methylated amorphous SiO2 (a model of SiOCH), with 2.8 Si-CH3 and 1.4 OH per nm², reaction O-H* + Ru(EtCp)2 → O-Ru(EtCp)* + EtCpH (Ru(EtCp)2 = bis(ethylcyclopentadienyl)ruthenium) at a full inhibitor layer of pivalic acid (bound by tBuCOOH + OH* → C5H9O2* + H2O; 0.7 per nm²), 1.45 nm² cell, gas at 10 Pa by transition-state theory on HSE06-D3(BJ)//r2SCAN+rVV10 (remark: not checked against measurements; one patch of a glass that a learned potential made; the slab may have a lower form; with estimated vibrations) => log10 of the net rate per site in s⁻¹, ignoring competing reactions (150 °C) -23.8, log10 of the net rate per site in s⁻¹, ignoring competing reactions (250 °C) -19.2, log10 of the net rate per site in s⁻¹, ignoring competing reactions (350 °C) -16.2
clean TiN(100), reaction [C6H6N]* + RuCp2 → C5H5* + [C6H6N]Ru(C5H5) (RuCp2 = bis(cyclopentadienyl)ruthenium) at a full inhibitor layer of aniline (bound by aniline → C6H6N* + ½ H2; 4.5 per nm²), less one molecule per cell,, cell footprint 1.78 nm², gas pressure set to 10 Pa by transition-state theory on r2SCAN+rVV10 (remark: not checked against measurements; from a constrained structure, not a true saddle; the final products' energy is unknown; with estimated vibrations) => log10 of the net rate per site in s⁻¹, ignoring competing reactions (150 °C) -48.1, log10 of the net rate per site in s⁻¹, ignoring competing reactions (250 °C) -36.9, log10 of the net rate per site in s⁻¹, ignoring competing reactions (350 °C) -30.7
bare Cu(111) slab, reaction Ru(EtCp)2 → C14H17Ru* + H* (by C-H scission; Ru(EtCp)2 = bis(ethylcyclopentadienyl)ruthenium) at a full inhibitor layer of hexafluoroacetylacetone (enol) (bound by Hhfac → C5HO2F6* + ½ H2; 2.7 per nm²), less one molecule per cell,, cell footprint 1.48 nm², gas pressure set to 10 Pa by transition-state theory on r2SCAN+rVV10 (remark: not checked against measurements; an unconfirmed saddle; assumes that the H is carried off; the inhibitors move aside, over an unknown barrier; with estimated vibrations) => log10 of the net rate per site in s⁻¹, ignoring competing reactions (150 °C) -3.9, log10 of the net rate per site in s⁻¹, ignoring competing reactions (250 °C) -1.9, log10 of the net rate per site in s⁻¹, ignoring competing reactions (350 °C) -1.6
bare W(110), reaction FC6H4NH2 → C6H5FN* + H* (by N-H scission), 1.13 nm² cell, gas at 10 Pa by transition-state theory on optB88-vdW//r2SCAN+rVV10 (remark: r2SCAN+rVV10 missed its lab check on sticking probabilities; assumes that the H is carried off) => log10 of the net rate per site in s⁻¹, ignoring competing reactions (150 °C) 4.2, log10 of the net rate per site in s⁻¹, ignoring competing reactions (250 °C) 4.3, log10 of the net rate per site in s⁻¹, ignoring competing reactions (350 °C) 4.3, log10 of the net rate per site in s⁻¹, ignoring competing reactions (450 °C) 4.3
bare Ru(0001) slab, reaction Ru(EtCp)2 → C14H17Ru* + H* (by C-H scission; Ru(EtCp)2 = bis(ethylcyclopentadienyl)ruthenium) at a full inhibitor layer of thiophene (bound by thiophene → C4H4S*; 2.5 per nm²), cell footprint 1.57 nm², gas pressure set to 10 Pa by transition-state theory on r2SCAN+rVV10 (remark: not checked against measurements; assumes that the H is carried off; with estimated vibrations) => log10 of the net rate per site in s⁻¹, ignoring competing reactions (150 °C) 1.8, log10 of the net rate per site in s⁻¹, ignoring competing reactions (250 °C) 1.1, log10 of the net rate per site in s⁻¹, ignoring competing reactions (350 °C) 0.7
amorphous Si3N4 with 4.3 NH2 and 4.3 NH per nm², reaction [C4H7O2]* + HfCl4 → Cl* + [C4H7O2]HfCl3 at a full inhibitor layer of butanoic acid (bound by nPrCOOH + NH2* → C4H7O2* + NH3; 4.3 per nm²), 1.16 nm² cell, gas at 10 Pa by transition-state theory on ωB97M-V//r2SCAN+rVV10 (remark: not checked against measurements; a higher saddle may lie on the way; an unconfirmed saddle; its edge-sharing tetrahedra may be unusually reactive; one patch of a glass that a learned potential made; the separated products may be too high; the slab has a lower form; with estimated vibrations) => log10 of the net rate per site in s⁻¹, ignoring competing reactions (150 °C) -23.0, log10 of the net rate per site in s⁻¹, ignoring competing reactions (250 °C) -17.2, log10 of the net rate per site in s⁻¹, ignoring competing reactions (350 °C) -14.7
a-Al2O3 (7.2 OH/nm²), reaction C4H11Si* + H* → C4H10 + H2Si* at a full inhibitor layer of butylsilane (bound by SiH3(nBu) + H* → SiC4H11* + H2; 2.7 per nm²), cell footprint 1.11 nm² by transition-state theory on HSE06-D3(BJ)//r2SCAN+rVV10 (remark: r2SCAN+rVV10 missed its lab check on layers' densities and losses; one patch of a glass that a learned potential made; the loss may only thin the layer; the slab has a lower form; with estimated vibrations) => log10 of the net rate per site in s⁻¹, ignoring competing reactions (150 °C) -8.1, log10 of the net rate per site in s⁻¹, ignoring competing reactions (250 °C) -4.1, log10 of the net rate per site in s⁻¹, ignoring competing reactions (350 °C) -1.4, log10 of the net rate per site in s⁻¹, ignoring competing reactions (450 °C) 0.6
amorphous WO3 with 4.1 OH per nm² (a model of tungsten's native oxide), reaction Ru(C6H6)(chd) → Ru(C6H6)* + chd (Ru(C6H6)(chd) = (benzene)(1,3-cyclohexadiene)ruthenium), 1.46 nm² cell, gas at 10 Pa by transition-state theory on optB88-vdW//r2SCAN+rVV10 (remark: r2SCAN+rVV10 missed its lab check on sticking probabilities; a lower path may exist; from a constrained structure, not a true saddle; its electronic state is in doubt; may be too low, as electrons probably enter the slab's coarsely sampled conduction band; one patch of a glass that a learned potential made; with estimated vibrations) => log10 of the net rate per site in s⁻¹, ignoring competing reactions (150 °C) -6.8, log10 of the net rate per site in s⁻¹, ignoring competing reactions (250 °C) -5.8, log10 of the net rate per site in s⁻¹, ignoring competing reactions (350 °C) -5.1, log10 of the net rate per site in s⁻¹, ignoring competing reactions (450 °C) -4.5
amorphous HfO2 with 6.7 OH per nm², reaction [C6H5N]H* + Hf(NMe2)4 → [C6H5N]Hf(NMe2)3* + HNMe2 (Hf(NMe2)4 = tetrakis(dimethylamido)hafnium) at a full inhibitor layer of aniline (bound by aniline + OH* → C6H6N* + H2O; 4.2 per nm²), 1.19 nm² cell, gas at 10 Pa by transition-state theory on r2SCAN+rVV10 (remark: not checked against measurements; a higher saddle may lie on the way; an unconfirmed saddle; one patch of a glass that a learned potential made; with estimated vibrations) => log10 of the net rate per site in s⁻¹, ignoring competing reactions (150 °C) -18.6, log10 of the net rate per site in s⁻¹, ignoring competing reactions (250 °C) -16.3, log10 of the net rate per site in s⁻¹, ignoring competing reactions (350 °C) -14.7
amorphous MoO3 with 4.1 × 10¹⁴ OH/cm² (model of Mo native oxide), reaction SiMe2(NMe2)2 → SiMe2(NMe2)* + NMe2* (SiMe2(NMe2)2 = bis(dimethylamino)dimethylsilane), cell footprint 1.46 nm², gas pressure set to 10 Pa by transition-state theory on rev-vdW-DF2//r2SCAN+rVV10 (remark: this method missed its lab check on sticking probabilities; a structure isn't fully relaxed; an electron probably moves on adsorption; one patch of a glass that a learned potential made; the adsorbed molecule is an ion; the product can fall back, so it assumes a further step that takes 1 s; with estimated vibrations) => log10 of the net rate per site in s⁻¹, ignoring competing reactions (150 °C) -4.2, log10 of the net rate per site in s⁻¹, ignoring competing reactions (250 °C) -3.8, log10 of the net rate per site in s⁻¹, ignoring competing reactions (350 °C) -4.7, log10 of the net rate per site in s⁻¹, ignoring competing reactions (450 °C) -6.1
amorphous Ta2O5 with 4.7 OH per nm², reaction [C5H13O2Si]* + Ru(tmm)(CO)3 → [C5H13O2Si]Ru(tmm)(CO)2* + CO (Ru(tmm)(CO)3 = tricarbonyl(trimethylenemethane)ruthenium) at a full inhibitor layer of trimethoxy(propyl)silane (bound by Si(nPr)(OMe)3 + H* → SiC5H13O2* + CH4O; 1.6 per nm²), 1.27 nm² cell, gas at 10 Pa by transition-state theory on HSE06-D3(BJ)//r2SCAN+rVV10 (remark: not checked against measurements; an unconfirmed saddle; one patch of a glass that a learned potential made; the slab has a lower form; with estimated vibrations) => log10 of the net rate per site in s⁻¹, ignoring competing reactions (150 °C) -15.8, log10 of the net rate per site in s⁻¹, ignoring competing reactions (250 °C) -12.8, log10 of the net rate per site in s⁻¹, ignoring competing reactions (350 °C) -10.8
bare Mo(110), reaction InMe3 → InMe2* + Me* (InMe3 = trimethylindium) at a full inhibitor layer of butanethiol (bound by BuSH → C4H9S* + ½ H2; 5.9 per nm²), 1.54 nm² cell, gas at 10 Pa by transition-state theory on r2SCAN+rVV10 (remark: not checked against measurements; a higher saddle may lie on the way; from a constrained structure, not a true saddle; the inhibitors move aside, over an unknown barrier; the product can fall back, so it assumes a further step that takes 1 s; with estimated vibrations) => log10 of the net rate per site in s⁻¹, ignoring competing reactions (150 °C) -27.4, log10 of the net rate per site in s⁻¹, ignoring competing reactions (250 °C) -25.0, log10 of the net rate per site in s⁻¹, ignoring competing reactions (350 °C) -23.3